First-principles data

| Compound | Space group | Case | Functional | Result |
|---|---|---|---|---|
| Fr2SbH | I4mm | - | r2SCAN+rVV10 | average volume per atom 48.8 Å³ per atom |
| Mg3HgO4 | Pmn21 | - | r²SCAN | average volume per atom 13.1 Å³ per atom |
| BiNbO₃ | Pmma, No. 51 | - | r2SCAN+rVV10 | average volume per atom 16.5 Å³ per atom |
| Cu₃Sn₂O₅ | Cmc2₁, No. 36 | - | r2SCAN+rVV10 | average volume per atom 11.6 Å³ per atom |
| Ca₃ZrO₅ | P6₃/mmc, No. 194 | - | r²SCAN | average volume per atom 12.8 Å³ per atom |
| ZrTi₃Mn₄Fe₄ | P4̄m2, No. 115 | (111) facet | r²SCAN | surface energy σ 2.37 J m-2 |
| CuHgO2 | I41/a | - | r2SCAN+U | maximum altermagnetic splitting ΔE_max 0.30 eV; average altermagnetic spin splitting 0.076 eV; energy by which the lowest altermagnetic ordering is favored over its best non-AM competitor 6.6 meV per magnetic atom |
| B₈O₃S₆ | P321, No. 150 | - | r2SCAN+rVV10 | net magnetic moment μ 0.00 μ_B/atom |